According to r²SCAN+rVV10, HfCl4 adsorbed on a full inhibitor layer of (dimethylamino)trimethylsilane (bound by SiMe3(NMe2) → SiC5H14N* + ½ H2; 2.0 per nm²) on bare Co(0001) slab (1.47 nm² of surface per supercell) (remark: it binds more strongly between the inhibitors) has a shortest distance from the molecule's Cl to the surface's Co of 3.33 Å, a height of the precursor's Hf above the undisturbed layer's top heavy atom of 0.1 Å and a net Bader charge of the adsorbed molecule of -0.07 e. According to r²SCAN+rVV10, HfCl4 adsorbed on a full inhibitor layer of butanethiol (bound by BuSH + OH* → C4H9S* + H2O; 5.7 per nm²), less one molecule per cell, on wurtzite CoO(0001) with 5.7 bridging OH per nm² (a model of cobalt's native oxide) (1.40 nm² cell) has a shortest distance from the molecule's Cl to the surface's Co of 2.38 Å, a shortest distance from the molecule's Hf to the surface's O of 2.02 Å, a height of the precursor's Hf above the undisturbed layer's top heavy atom of -3.3 Å and a net Bader charge of the adsorbed molecule of -0.10 e.